compound & space group & case & theory & ⟨d_NN⟩ [angstrom] & separation of the film's two opposite outermost atomic planes [angstrom] & minimum interatomic distance [angstrom] \\
\hline
rock-salt TiN & Fm-3m & (110) surface, 7.5 Å film & GGA-PBE & 2.027 & 5.936 & 1.983 \\